1. CaBi2O4 (C2/m), Sb substituting for Bi, 1 in 8: HSE06 hybrid DFT (remark: doubtful: it includes the strain energy of another functional's geometry) substitution energy E_sub -0.47 eV
2. BaSrAg2Te2F2 (P4mm, #99), Cl_F, 1 in 8: DFT (PBEsol) substitution energy E_sub 2.57 eV
3. V3CrMn (C2/c, #15), Cu_Mn, 1 in 6: HSE06 hybrid DFT substitution energy E_sub -0.30 eV
4. AsS2 (P21), Ir substituting for As (site 3 of 4), 1 in 8: r2SCAN meta-GGA (remark: doubtful: it includes the strain energy of another functional's geometry) substitution energy E_sub 0.72 eV
5. α-Ti (P63/mmc), Co substituting for Ti, 1 in 36: r2SCAN meta-GGA substitution energy E_sub 0.76 eV
6. manganese aluminum boride MAB phase, Pd_Mn, 1 in 10: DFT-LDA (remark: doubtful: it includes the strain energy of another functional's geometry) substitution energy E_sub 1.67 eV
7. LaPdIn4 (P2_1/m, #11), Ga_In (6-fold site), 1 in 16: HSE06 hybrid DFT substitution energy E_sub 0.25 eV
8. sodium carbide (Immm, #71), Mg_Na, 1 in 16: DFT (PBEsol) substitution energy E_sub 0.86 eV
9. AuSnSb (P2_13, #198), Ge_Sb, 1 in 8: HSE06 hybrid DFT substitution energy E_sub 0.51 eV
10. NbVP (P31m, #157), W_V, 1 in 9: r2SCAN-L (remark: doubtful: it includes the strain energy of another functional's geometry) substitution energy E_sub 1.06 eV
11. lanthanum tantalate (Cmc2_1, #36), Hf_La, 1 in 4: r2SCAN meta-GGA substitution energy E_sub 1.83 eV
12. Na3InSb2 (P2_1/c, #14), Ge_Sb (site 3 of 4), 1 in 16: DFT (PBEsol) substitution energy E_sub 1.14 eV